First-principles data

formula; space group; case; theory; remark; result
CaLaAl3O7; P2_1; -; r²SCAN; -; cell volume per atom 13.1 Å³ per atom
Sr3AlO4F; Pnma; -; HSE; -; theoretical bandgap 5.97 eV
La11Al12O35; Amm2; -; r²SCAN; -; magnetization M 0.00 μB/atom
CsGaSb4Si2S12; P-42c; -; r²SCAN; -; "density 3.54 g cm⁻³; ΔE vs. competing phases 19 meV per atom; cohesive energy 3.55 eV atom⁻¹"
Li3Y7Ge2S8; P1; (1-20) face; r²SCAN; -; γ_surf 0.60 J/m²
InGaN2; P-4m2; Si_Ga center; a hydrogen-like model (on r2SCAN's band mass); a hydrogen-like estimate; "depth of the donor charge transition level from the CBM 0.01 eV; min(ET − EV, EC − ET) for the deepest defect level 0.01 eV"
Ge3MoTe3O2F16; P1; -; r2SCAN+rVV10; -; incompressibility 25 GPa
GdGa2; P6/mmm; (11-22) surface; r²SCAN; -; workfunction 3.89 eV
Ni13Fe2O16; C2/m; -; HSE; -; formation energy from the elements -1.50 eV atom⁻¹
BaLuYSn2Se; Pmmn; wavelength: 633, thickness: 10; r2SCAN+rVV10, from the optical spectrum; -; ħω_p (Drude) 2.60 eV
Ta2V3Si; P6_3/mmc; -; r²SCAN; -; "shear modulus μ 77 GPa; modulus of elasticity in tension 205 GPa"
BaCa8Y4Hf16Cu6Te12Se; P4/mmm; -; r²SCAN; -; "surface energy of the most stable facet and termination 0.54 J/m²; work function ϕ of the energetically favoured termination of the easiest-to-form crystal face 1.24 eV"